| Crystal | Symmetry | Case | Method | ⟨d(Si–Ga)⟩ (defect Si, 4 neighbors, 64-site cell, 1 k-point) [Å] |
|---|---|---|---|---|
| zincblende GaAs | F4̄3m | Si(As)–V(As), charge 0, C1 symmetry | HSE06 at r2SCAN's lattice | 2.379 |